Simulation summary

- W3TiV2C6 (P3m1): optPBE-vdW heat of formation -0.3 eV per atom
- VC (Cmcm), at the lattice parameters of VB: PBEsol average nearest-neighbor distance 2.032 Å, average C-site bond length (2 nearest neighbors) 2.074 Å
- In3AlAs3Sb (R3m): MACE-MPA-0 (machine-learned potential) elastic stiffness c44 18.00 GPa, Poisson's ratio (Hill) 0.318, empirical Vickers hardness estimate 3.129 GPa, longitudinal acoustic velocity (polycrystalline average) 3.930 km s⁻¹, shear sound speed (polycrystalline) 2.029 km s⁻¹, Debye temperature (elastic) 218.6 K
- Cd3Se2Te (C222): PBEsol theoretical E_g^dir 0.424 eV
- Y3NbN4 (Cmmm): vdW-DF3-opt1 theoretical E_gap 0.0 eV
- Li3YSc2S3Te3 (P31m), +1.6% biaxial strain in the (10-10) plane, other dimensions held: PET-OMAD-S (machine-learned potential) (remark: without LO-TO splitting) ω_max(Γ) 350 cm^-1
- TiNbMoCu (F-43m), (001) in-plane biaxial strain of +0.5%: PBEsol lowest Γ-point phonon frequency excluding acoustic modes (imaginary reported as negative) 170.7 cm^-1
- Ta2Mo (P-3m1): PBEsol DOS within ~0.2 eV of E_F 0.960 states/eV per atom, G_H 56.54 GPa, isotropic Young's modulus in the Voigt–Reuss–Hill (VRH) scheme 156.8 GPa, elastic stiffness c11 301.0 GPa, elastic stiffness c12 186.9 GPa, elastic stiffness c13 199.0 GPa
- Sr2NbO4 (I4/mmm), +1% uniaxial strain along [110]: r2SCAN+SOC V/N 15 Å3/atom
- Hg3STeSe (Cc): HSE06 theoretical E_gap 0.0 eV
- Ga2S3 (Imm2), ε_biax = +1% in the (001) plane, all other strains zero: PBEsol theoretical E_gap 1.3 eV; vs measured: unstrained Ga2S3 (Cc): band gap = 3.2 eV
- SrPdAuSi2 (I-4m2), under uniaxial strain of +2.4% in the [110] direction: PBEsol DOS within ~0.2 eV of E_F 0.439 states/eV per atom, total energy per atom referenced to zero strain 2.409 meV atom⁻¹, uniaxial stress (tension positive) 1.772 GPa
- Sc4Pt3 (R-3m): r2SCAN V/N 19 Å3/atom
- CdZn3Se3Te (Cm), +3% uniaxial deformation along [001], cell otherwise fixed: HSE06 theoretical E_g^dir 1.159 eV, total energy per atom referenced to zero strain 5.743 meV atom⁻¹, uniaxial stress (tension positive) 2.312 GPa
- Cs2K2Mg4SbAs3 (I4mm): DD-r2SCANH theoretical E_gap 2.1 eV
- InAl7N5P3 (Pm): HSE06 theoretical E_gap 1.0 eV
- ordered CdTe0.25Se0.75 (P-43m): HSE06 (remark: doubtful: it includes the strain energy of another functional's geometry) energy relative to the composition-weighted average of CdTe and CdSe in their F-43m forms 12.12 meV atom⁻¹
- V6RhSi (Pm-3): LDA DOS within ~0.2 eV of E_F 1.219 states/eV per atom
- MgGaP (P4/nmm): PBEsol+D3(BJ) DOS within ~0.2 eV of E_F 0.372 states/eV per atom
- Sr2Pd3Ge (R-3m): rev-vdW-DF2 V/N 20 Å3/atom
- Ag2TiS3 (Cc): HSE06 heat of formation -0.8 eV per atom
- In3Al2P2As3 (Imm2): MACE-MPA-0 (machine-learned potential) heat of formation -0.3 eV per atom
- Ba3TiS4O (R3m): r2SCAN m_e* 0.97 m_e
- Co3Si (P6_3/mmc), under uniaxial strain of +2.4% in the [0001] direction: HSE06 V/N 10 Å3/atom
- HfZrVNi (P4mm): PBEsol DOS within ~0.4 eV of E_F 1.161 states/eV per atom, spin polarisation near the Fermi level -0.72 %, maximum spin magnetic moment on a single atom 0.183 μ_B
- YPdIn (P-62m): TM V/N 21 Å3/atom
- SnSi5 (P3m1), at the lattice parameters of GeSi5: r2SCAN DOS within ~0.2 eV of E_F 0.076 states/eV per atom
- Ti4TaCu3 (P4/mmm): HSE06 (remark: doubtful: it relaxed to a cell whose proportions differ from the given one's by over 8%; without LO-TO splitting) ω_max(Γ) 257 cm^-1
- Sr2IrZnC (P4/mmm), at the lattice parameters of Sr2IrAuC: PBEsol ρλ along the c-axis 9.282 10⁻¹⁶ Ω m²
- cubic BaMoO3, under uniaxial strain of -3% in the [111] direction: HSE12s+SOC theoretical E_gap 0.0 eV
- Pb2CdS2Se (Cm): r2SCAN heat of formation -0.7 eV per atom
- Fe2AlGa3O8 (R-3m): v2-sregTM (remark: not the ground state) DOS within ~0.4 eV of E_F 0.389 states/eV per atom, spin polarisation near the Fermi level -99.36 %, maximum spin magnetic moment on a single atom 3.519 μ_B